amorphous form of InGaZnO4, Ga atom (bonded to 4 O at 1.82 to 1.87 Å), no defects, quench #2 by DFT (r2SCAN) (remark: such values missed their lab check; a learned potential made the glass) -> quadrupole coupling C_Q of ⁷¹Ga 25.8 MHz, field-gradient asymmetry η 0.17